H2S on amorphous SiO2 with 2.1 trimethylsiloxy (OSiMe3) and 2.1 OH groups per nm², 0.69 intact molecules per nm²
functional: rev-vdW-DF2//r2SCAN+rVV10
remark: not checked against measurements; one small patch, and a learned potential made the glass; the surface is metastable, as it has a lower form
electronic adsorption energy ΔE_ads, exothermic negative: -0.33 eV

BI3/Mo(111) adsorption system
functional: rev-vdW-DF2
remark: this method missed its lab check
adsorbate binding energy (negative = attractive): -2.43 eV
E_form (ref. HI(g), BH3(g), H2(g)): -4.13 eV